Calculated properties

LiHgPu2O8 (space group Cmmm) by r²SCAN => effective density of valence states at 300 K 1.3e+20 per cm³, distance to the next valence band of its spin 0.46 eV, distance to the valence top of the other spin 0.56 eV
Co2 O6 Pd1 Rh1 (space group #146) by r²SCAN+U => effective density of valence states at 300 K 2.2e+20 per cm³, distance to the next valence band of its spin 0.02 eV, distance to the valence top of the other spin 0.18 eV
Ce1 K1 Se2 (space group #166) by r²SCAN+rVV10 => effective density of valence states at 300 K 2.7e+21 per cm³, distance to the next valence band of its spin 1.61 eV, distance to the valence top of the other spin 1.56 eV
Cr3 Mg1 O24 S6 (space group #146) by r²SCAN+U => effective density of valence states at 300 K 5.7e+20 per cm³, distance to the next valence band of its spin 0.04 eV, distance to the valence top of the other spin 0.59 eV